Calculated properties

compound	symmetry	system	theory	remark	result
orthorhombic TiCoSn	Pnma	substitutional Pb impurity at the Sn site, 1 in 8	r²SCAN	-	density of states within about 0.4 eV of the Fermi level 0.532 states/eV per atom
rhombohedral Be6NiZn	R-3m	(11-20)-oriented surface, 7.3 Å film	r²SCAN	-	work function 5.01 eV
trigonal Hf2CuZn6	P-3m1	neutral Zn-on-Hf antisite, 27-atom cell	r²SCAN+SOC	-	density of states within about 0.4 eV of the Fermi level 0.497 states/eV per atom
hexagonal HfPdNiAl	P-6m2	(11-20)-oriented surface, 4.1 Å film	r²SCAN	-	density of states within about 0.2 eV of the Fermi level 0.724 states/eV per atom
orthorhombic ZrPd2Cu	Pmmn	substitutional Ta impurity at the Zr site, 1 in 8	MS0	doubtful: it includes the strain energy of another functional's geometry	substitution energy 1.14 eV
IrAuSn4	-	(101) film, about 11 Å thick ({111} on the underlying cubic axes), with Ge for the outermost Sn	GGA-PBEsol	-	work function 4.51 eV
body-centered cubic Ta	-	Co at a substitutional site, 1 in 32	GGA-PBEsol	doubtful	density of states within about 0.4 eV of the Fermi level 1.189 states/eV per atom
monoclinic ordered In0.125Al0.875N	Pm	substitutional Si impurity at the N site (site 5 of 8), 1 in 16	r²SCAN	-	lattice constant a 5.581 Å; lattice constant b 3.200 Å; lattice constant c 10.42 Å; mean distance from the doped site to its 4 nearest neighbours 2.234 Å; change in volume per atom 5.761 %
monoclinic AgAlSe2O8	C2/m	-	GGA-PBEsol	-	shear modulus (Hill average) 24.62 GPa; Young's modulus (Hill average) 62.49 GPa; Poisson's ratio (Hill average) 0.269; longitudinal speed of sound in a polycrystal 4.196 km/s; transverse speed of sound in a polycrystal 2.358 km/s; elastic Debye temperature 330.9 K
trigonal Ti2Mo2S5Te3	P3m1	neutral missing S atom (site 3 of 5), 36-atom cell, from the pure elements	PET-OMat-S (machine-learned potential)	doubtful: it includes the strain energy of another functional's geometry	formation energy 1.10 eV
monoclinic BaCuCrTe3	P21/m	(010)-oriented surface, 6.3 Å film	optB88-vdW	-	calculated band gap 0.00 eV
tetragonal CuGaAl	P4/nmm	(100)-oriented surface, 22.4 Å film	DFT-LDA	doubtful: it includes the strain energy of another functional's geometry	surface energy 1.39 J/m²
cubic TiRuNiAl	F-43m	substitutional Mn impurity at the Ni site, 1 in 8	GGA-PBEsol	-	substitution energy -0.12 eV
cubic YAgCuIn	F-43m	neutral Cu-on-Y antisite, 32-atom cell	GGA-PBEsol	-	density of states within about 0.4 eV of the Fermi level 0.404 states/eV per atom
rhombohedral CrZrCN	R3m	(11-20)-oriented surface, 7.9 Å film	HSE	not the ground state; doubtful	work function 2.79 eV
orthorhombic Co5Ni2Ga	Amm2	neutral Ni-on-Co antisite (site 1 of 3), 32-atom cell, from the pure elements	GGA-PBEsol	-	formation energy 0.05 eV
SrAgCu	-	(11-20) film, about 11 Å thick, with Pd for the outermost Ag	r²SCAN	-	work function 3.15 eV
tetragonal LiCdPSe4	I-4	(100)-oriented surface, 12.4 Å film	HISS+SOC	-	calculated band gap 3.31 eV
trigonal Cs2LiRhCl6	P-3m1	substitutional S impurity at the Cl site, 1 in 18	TASK	-	net spin moment of the cell 1 μB; largest spin moment on one atom 0.457 μB
monoclinic Cs2GeSeTe	P21/m	(010)-oriented surface, 4.4 Å film	HSE	-	calculated band gap 1.68 eV
orthorhombic Sc2Pt5Zn	Pbam	(100)-oriented surface, 13.9 Å film	GGA-PBEsol	-	surface energy 2.23 J/m²
orthorhombic ScRhSi3	Cmmm	(100)-oriented surface, 3.9 Å film	GGA-PBEsol	-	density of states within about 0.2 eV of the Fermi level 0.617 states/eV per atom
monoclinic Co3Ni5	P2/m	neutral missing Ni atom (site 3 of 3), 32-atom cell, Ni-rich	r²SCAN	-	formation energy 1.72 eV
monoclinic Y2Cu2Ga	C2/c	-	PET-MAD-S 1.6 (machine-learned potential)	-	formation energy -0.42 eV per atom
rhombohedral CoAlF6	R-3	-	HSE	-	largest spin moment on one atom 3.348 μB
Y3Ag2In	P4/mmm	(101) surface, 6.8 Å film	HSE	-	work function 3.46 eV
wurtz-kesterite Li2CoSnS4	-	substitutional Sb impurity at the Co site, 1 in 4	r²SCAN+rVV10	-	net spin moment of the cell 8 μB; largest spin moment on one atom 2.440 μB
YIn6	-	(100) film, about 10 Å thick	HSE	doubtful	density of states within about 0.2 eV of the Fermi level 0.383 states/eV per atom
half-Heusler TiNiGe	F-43m	(110)-oriented surface, 9.9 Å film	GGA-PBEsol	-	surface energy 2.44 J/m²
hexagonal Zr3Ti3CoSeS	P-6	-	r²SCAN	-	bulk modulus 144 GPa
monoclinic Bi5SbS4Te5	Cm	-	HSE06+D3(BJ)	-	calculated widest gap near the Fermi level 1.158 eV; calculated gap between filled and empty levels 1.158 eV
PbCl2-type EuCl2	-	(010)-oriented surface, 4.4 Å film	HSE	-	calculated band gap 3.63 eV